Simulation summary

Task: estimate the rev-vdW-DF2 result for Pt substituting for one Al atom at a depth of 4.7 Å in Al(111) (remark: run without spin, though it may be magnetic).
Answer: h_Pt above the clean-surface top atomic plane -4.85 Å, distance of Pt from the ideal lattice position 0.15 Å, shortest Pt–Al distance 2.78 Å, atoms-in-molecules (AIM) charge of platinum -2.69 e and maximal displacement magnitude among host atoms 0.21 Å

Task: estimate the rev-vdW-DF2 result for Pt substituting for one Mo atom at a depth of 4.4 Å in Mo(110).
Answer: h_Pt above the clean-surface top atomic plane -4.39 Å, distance of Pt from the ideal lattice position 0.02 Å, shortest Pt–Mo distance 2.77 Å, atoms-in-molecules (AIM) charge of platinum -1.21 e and maximal displacement magnitude among host atoms 0.06 Å

Task: estimate the rev-vdW-DF2 result for a single Pt-for-Ti substitution 1.8 Å under the terminating Si plane of C54 TiSi2(111) (axes a < b < c) (remark: the clean surface is partly reconstructed).
Answer: h_Pt above the clean-surface top atomic plane -2.18 Å, distance of Pt from the ideal lattice position 0.43 Å, shortest Pt–Si distance 2.45 Å, atoms-in-molecules (AIM) charge of platinum -1.22 e and maximal displacement magnitude among host atoms 0.38 Å